1. a-InGaZnO4 cooled at a rate of 3 × 10¹² K/s, O atom (bonded to 1 In, 2 Ga and 1 Zn; 2.88 Å from the defect) at an O vacancy holding one H (charge +1; as H on metal; the missing O was bonded to 1 In, 1 Ga and 2 Zn; nearest metals Zn at 1.7 Å, Zn at 1.8 Å, Ga at 2.1 Å, In at 3.0 Å and Zn at 3.2 Å): r2SCAN (remark: such values missed their lab check; a learned potential made the glass; includes a lasting rearrangement of the glass) C_Q (e²qQ/h) of ¹⁷O -2.32 MHz, asymmetry parameter η of the electric field gradient tensor 0.55